DFT results

Mg5Cd (Amm2) by rMS-RPBEl -> calculated band gap 0.00 eV
ZnIr2Fe (P4/mmm) by LDA (VWN) (remark: not the ground state) -> calculated band gap 0.00 eV